Simulation summary

At the optPBE-vdW level, MnP-type PdSi (4.5 GPa) shows a density of states within about 0.2 eV of the Fermi level of 0.252 states/eV per atom.
At the AM05 level, Rh$_2$Cu$_7$ intermetallic (space group Fmmm, No. 69) (at the lattice parameters of Rh$_2$Pt$_7$) shows a density of states within about 0.2 eV of the Fermi level of 0.890 states/eV per atom.
According to r2SCAN+SOC, RuPtAgAl intermetallic (space group F$\bar{4}$3m, No. 216) (remark: doubtful: the average over energy may be far from the value at the Fermi level itself, and can even change the other way) has a density of states within about 0.2 eV of the Fermi level of 0.871 states/eV per atom.
At the r²SCAN level, Sc$_4$NiAu$_2$Ga intermetallic (space group R$\bar{3}$m, No. 166) shows a density of states within about 0.2 eV of the Fermi level of 0.608 states/eV per atom, a shear modulus (Hill average) of 39.26 GPa, a Young's modulus (Hill average) of 105.0 GPa, an elastic constant C11 of 165.1 GPa, an elastic constant C12 of 89.26 GPa and an elastic constant C13 of 69.76 GPa.
At the GGA-PBEsol level, Co$_3$CuInBi intermetallic (space group P3m1, No. 156) shows a density of states within about 0.2 eV of the Fermi level of 0.825 states/eV per atom, a spin polarisation near the Fermi level of 6.46 % and a largest spin moment on one atom of 0.551 μB.
At the LDA level, NaGaHfTe4 (space group Cm) shows a density of states within about 0.2 eV of the Fermi level of 0.153 states/eV per atom.
According to OFR2, Co$_2$Sb$_3$ (cobalt antimonide) (space group R$\bar{3}$c, No. 167) has a density of states within about 0.2 eV of the Fermi level of 0.808 states/eV per atom.
According to HSE, Ga$_2$B$_2$N$_3$As (space group P3m1, No. 156) (6 GPa) has a density of states within about 0.2 eV of the Fermi level of 0.183 states/eV per atom.
At the SG4 level, BaRu2Sb2 (space group I4/mmm) shows a density of states within about 0.2 eV of the Fermi level of 0.399 states/eV per atom.
At the LDA level, ordered NiSi$_{0.25}$Ge$_{0.75}$ (space group Pm, No. 6) (-1.5% biaxial strain parallel to (010)) shows a density of states within about 0.2 eV of the Fermi level of 0.256 states/eV per atom and a mean in-plane stress, positive in tension of -2.561 GPa.
At the r²SCAN level, MnRuZn$_4$ intermetallic (space group Immm, No. 71) (remark: not the ground state) shows a density of states within about 0.2 eV of the Fermi level of 0.344 states/eV per atom, a spin polarisation near the Fermi level of -10.89 %, a shear modulus (Hill average) of 72.63 GPa, a Young's modulus (Hill average) of 184.8 GPa, a largest spin moment on one atom of 4.024 μB and a Poisson's ratio (Hill average) of 0.272.
According to WC, Ga$_3$AlPBi$_3$ (space group Pmm2, No. 25) has a density of states within about 0.2 eV of the Fermi level of 0.073 states/eV per atom.